Simulation summary

Compound  Space group  Theory  Result
ZnPt5Te  P4/mmm  r2SCAN  average Bader volume of Pt 17.9 Å^3; average Bader volume of Zn 9.8 Å^3; average Bader volume of Te 18.6 Å^3
Zn4Co  I4/mmm  r2SCAN  average Bader volume of Co 12.6 Å^3; average Bader volume of Zn 13.4 Å^3
Mg2Zr3PdPt2Al  Amm2  r2SCAN  average Bader volume of Mg 6.0 Å^3; average Bader volume of Zr 15.4 Å^3; average Bader volume of Pd 33.8 Å^3; average Bader volume of Pt 32.4 Å^3; average Bader volume of Al 9.9 Å^3
La5PdGa4  P4/mmm  r2SCAN  average Bader volume of La 24.3 Å^3; average Bader volume of Pd 28.3 Å^3; average Bader volume of Ga 28.5 Å^3
Au2Pd2Sr3Si4  Immm  r2SCAN  average Bader volume of Sr 18.3 Å^3; average Bader volume of Pd 21.1 Å^3; average Bader volume of Au 30.0 Å^3; average Bader volume of Si 19.9 Å^3
ScHfAl2  Cmmm  r2SCAN  average Bader volume of Sc 12.4 Å^3; average Bader volume of Hf 18.8 Å^3; average Bader volume of Al 22.2 Å^3
Al3Au2RhHf3  P-62m  r2SCAN  average Bader volume of Hf 14.3 Å^3; average Bader volume of Rh 31.0 Å^3; average Bader volume of Au 30.0 Å^3; average Bader volume of Al 8.4 Å^3
In5AgPd2Ca2  P4/mbm  r2SCAN  average Bader volume of Ca 14.3 Å^3; average Bader volume of Pd 23.3 Å^3; average Bader volume of Ag 23.4 Å^3; average Bader volume of In 25.1 Å^3
C17H12BrNO  P-1  r2SCAN+rVV10  average Bader volume of C 10.2 Å^3; average Bader volume of H 5.8 Å^3; average Bader volume of O 18.4 Å^3; average Bader volume of N 14.6 Å^3; average Bader volume of Br 38.5 Å^3
ordered Hg0.5Zn0.5S  R3m  r2SCAN  average Bader volume of Hg 24.0 Å^3; average Bader volume of Zn 13.9 Å^3; average Bader volume of S 26.2 Å^3
Pt3PdEu4  Pmm2  r2SCAN  average Bader volume of Eu 19.9 Å^3; average Bader volume of Pd 27.2 Å^3; average Bader volume of Pt 29.3 Å^3
Sc4Pt5Al  P4/mmm  r2SCAN  average Bader volume of Sc 9.9 Å^3; average Bader volume of Pt 24.9 Å^3; average Bader volume of Al 6.2 Å^3